First-principles data

compound  system  functional  remark  shortest N–Si bond [angstrom]  length of the longest nitrogen–silicon bond [angstrom]  N(surface)-Al(adsorbate) bond distance [angstrom]
Si3N4(0001) (β phase, NH2: 6.0 nm⁻², NH: 6.0 nm⁻²)  surface N atom (bonded to 2 Si, and to Al of the adsorbate; 1.5 Å below the adsorbate-free surface's top heavy atom) beside the adsorbed product of the step N-H* + AlCl3 → N-AlCl2* + HCl, θ = 0.67 nm⁻²  r2SCAN+rVV10  the product may have lower forms  1.70  1.71  1.85